DFT results

At the r²SCAN level, Si-for-Sc substitution at the CSL interface of Al3Sc(111) and WC-type TaN(0001) (Ta-terminated) (1 solute per 0.87 nm², 1:4 surface unit cell match, twist angle 0°, TaN strain -1.6% and -1.6%) (remark: not checked against measurements; an idealized interface, with no sites tried inside the TaN; the host has moments that may be an artifact; the conductor would break within itself first) shows a solute energy on the TaN fracture surface minus that on a substitutional site in bulk Al3Sc of -1.62 eV.